Simulation summary

formula	system	method	remark	mean bond length of O bound to 3 cations (at the face with the lower vacuum level) [Å]	mean Bader charge of O bound to 3 cations (at the face with the lower vacuum level) [e]	mean bond length of OH bound to 1 cation (at the face with the lower vacuum level) [Å]	mean Bader charge of OH bound to 1 cation (at the face with the lower vacuum level) [e]	mean bond length of OH bound to 2 cations (at the face with the lower vacuum level) [Å]	mean Bader charge of OH bound to 2 cations (at the face with the lower vacuum level) [e]
a free-standing (112) film of 8 cation layers cut from tetragonal (P42/nmc) Hf0.5Zr0.5O2	indexed on a 3.6 × 3.6 × 5.2 Å cell, Hf and Zr in alternate planes, with 2 H2O taken up on each face per 37 Å² cell	r2SCAN+rVV10	not checked against measurements; it may have no barrier to the lower form; sensitive to the arrangement of H; only metastable	2.12	-1.31	2.06	-0.68	2.32	-0.73